DFT results

Within r2SCAN+rVV10, a top Zr atom (originally bonded to 6 F) carrying 1 dmae (the surface has 1 F fewer; dmae = 2-dimethylaminoethoxide) on β-phase ZrF4(100) (periodic surface cell, 1.54 nm² in area) is found to have a Bader atomic charge of Zr of 2.78 e, a net Bader charge of all ligands of -0.38 e, an outward shift of the Zr atom of 0.07 Å, a shortest surface bond of the Zr atom of 2.07 Å and a number of surface atoms still bonded to the Zr atom of 5.

Within r2SCAN+rVV10, a top Zr atom (originally bonded to 6 F) carrying 3 C2H5 (the surface has 3 F fewer) on β-ZrF4(100) (1.54 nm² cell) is found to have a Bader atomic charge of Zr of 2.29 e, a net Bader charge of all ligands of -1.37 e, an outward shift of the Zr atom of 0.76 Å, a shortest surface bond of the Zr atom of 2.19 Å and a number of surface atoms still bonded to the Zr atom of 3.